DFT-r2SCAN predicts that monoclinic Co2Pt3Ni4 in C2/m has an electronic DOS in a window of about ±0.4 eV centered on the Fermi energy of 0.881 states/eV per atom, a near-EF spin polarization of -67.89 % and a largest atomic spin magnetic moment of 2.123 μ_B.

DFT-HSE06 gives the (10-10) surface of rhombohedral BaRh2Sb in R-3m (slab thickness = 5.2 Å) a calculated energy band gap of 0.00 eV.

rev-vdW-DF2 predicts that Se at the S position (Se_{S}) (site 2 of 3) in monoclinic NbW2S3Te3 in Cm (1 of 9 replaced) has an electronic DOS in a window of about ±0.4 eV centered on the Fermi energy of 0.364 states/eV per atom.

DFT-PBEsol gives monoclinic GaAl3As2SbP in Pm an incompressibility of 69 GPa.

DFT-PBEsol predicts that the (010) surface of orthorhombic Ru3Co2Cu in Amm2 (slab thickness = 5.2 Å) has an electron work function of 4.61 eV.

rVV10 gives As at the vanadium position (As_{V}) (5-fold site) in triclinic vanadium pentoxide in P-1 (1 of 8 replaced) a substitution energy of 5.35 eV.

DFT-PBEsol predicts that the (11-20) surface of rhombohedral RbSbTe2 in R3m (slab thickness = 6.7 Å) has an EA of 3.29 eV.

DFT-r2SCAN predicts that Si at the Ga position (Si_{Ga}) (next to 4 Sb) in tetragonal InGa3P2Sb2 in P-4m2 (1 of 12 replaced) (remark: doubtful) has a substitution energy of 1.41 eV.

r2SCAN+rVV10 gives a 2D slab of monoclinic RhMnSe4 in P2/m (layer number N = 1) a net spin moment of 0.46 Bohr magnetons per atom.

SCAN gives tetragonal Zr5NiPt2 in P-4m2 an electronic DOS in a window of about ±0.4 eV centered on the Fermi energy of 0.795 states/eV per atom.

DFT-r2SCAN predicts that Cr substituting for Mn in MnWO4 in P-1 (1 in 6) has a substitution energy of -0.79 eV.

DFT-HSE06 predicts that Ge at the Si position (Ge_{Si}) (site 1 of 2) in hexagonal diplatinum silicide in P-62m (with 16.7% germanium) has an electronic DOS in a window of about ±0.4 eV centered on the Fermi energy of 0.174 states/eV per atom.

DFT-PBEsol gives Cd at the Tl position (Cd_{Tl}) in cubic Li3Tl in Fm-3m (1 of 8 replaced) a substitution energy of 0.31 eV.

HSE12 predicts that the (001) surface of Au2CuSn4 in C2/m (5.9 Å film) (remark: doubtful) has an electron work function of 4.25 eV.

DFT-r2SCAN gives a neutral S vacancy (next to 1 Cu, 2 Sc and 1 Sn) in ScCuSnS3 in Cmc21 (36-atom cell) a mean outward NN displacement Δr around the defect of -0.392 Å and a largest atomic shift in the host crystal of 1.152 Å.

PET-MAD-S 1.6 (machine-learned potential) gives a neutral Sn vacancy (V_{Sn}) in tetragonal In3Sn in P4/mmm (In-rich environment, 32 atoms per supercell) an energy of formation of 0.15 eV.

DFT-HSE06 predicts that neutral antisite La on the Pt sublattice (La_{Pt}) (site 4 of 4) in rhombohedral CaLa3Pt8 in R3m (48-atom cell, μi = μi(pure element)) (remark: doubtful: it includes the strain energy of another functional's geometry) has an energy of formation of 2.75 eV.

r2SCAN+rVV10 gives Co substituting for Hg in HgO in P3221 (1 in 12) a M_tot per cell of 3.001 μ_B and a largest atomic spin magnetic moment of 2.494 μ_B.

DFT-r2SCAN predicts that rhombohedral V3Ru2Ga2 in R-3m has a lattice constant a of 4.240 Å, a unit-cell edge length c of 18.23 Å, a theoretical density of 8.678 g/cc, a mean nearest-neighbor separation of 2.503 Å and a shortest interatomic distance d_min of 2.434 Å.

MACE-MPA-0 (machine-learned potential) gives Fe6AlGa2B6 in C2/m a cell volume per atom of 8.9 Å^3/atom.

DFT-PBEsol predicts that orthorhombic TeSO4 in Ima2 has an electron effective mass m* of 0.58 m_e.

optB88-vdW gives the (101) surface of tetragonal La3Ta2N6 in I4/mmm (slab thickness = 4.0 Å) an electron work function of 2.72 eV.

DFT (LDA) gives the (110) surface of tetragonal MoCo2Al in P4/mmm (slab thickness = 7.6 Å) (remark: doubtful: it includes the strain energy of another functional's geometry) a surface energy γ of 3.13 J m-2.

EAM (force field) predicts that the (100) surface of tetragonal ZrTiPd in I4mm (slab thickness = 7.9 Å) has a surface energy γ of 1.65 J m-2.

DFT-r2SCAN gives the (100) surface of orthorhombic La5CoAu2 in Pbam (slab thickness = 9.0 Å) a surface energy γ of 0.68 J m-2.

DFT-HSE06 predicts that trigonal SrMn2F6 in P-31m has a largest atomic spin magnetic moment of 4.471 μ_B.

DFT-PBEsol predicts that neutral antisite S on the Te sublattice (S_{Te}) (next to 2 Be) in orthorhombic Be2Hg2STe3 in Pmm2 (32-atom cell, μi = μi(pure element)) has an energy of formation of -0.59 eV.

DFT-PBEsol predicts that C at the B position (C_{B}) in tetragonal Ta2CrB2 in P4/mbm (1 of 12 replaced) has an electronic DOS in a window of about ±0.4 eV centered on the Fermi energy of 0.311 states/eV per atom.

r2SCAN+SOC predicts that the (101) surface of tetragonal AuAlS2 in P4_2/m (slab thickness = 12.5 Å) (remark: doubtful: it includes the strain energy of another functional's geometry) has a surface energy γ of 0.40 J m-2.

r2SCAN+SOC gives the (11-20) surface of rhombohedral Au2SbTe in R-3m (slab thickness = 6.1 Å) an electron work function of 4.49 eV.

HISS gives the (11-20) surface of trigonal PdNiAuIn2 in P3m1 (slab thickness = 8.8 Å) (remark: doubtful: it includes the strain energy of another functional's geometry) a surface energy γ of 0.98 J m-2.

DFT-PBEsol predicts that a neutral Co vacancy (V_{Co}) (site 2 of 5) in orthorhombic Fe5Co5PtNi in Imm2 (periodic cell with 24 atoms) has an electronic DOS in a window of about ±0.4 eV centered on the Fermi energy of 0.834 states/eV per atom, a near-EF spin polarization of -54.70 %, a M_tot per cell of 44.95 μ_B and a largest atomic spin magnetic moment of 2.952 μ_B.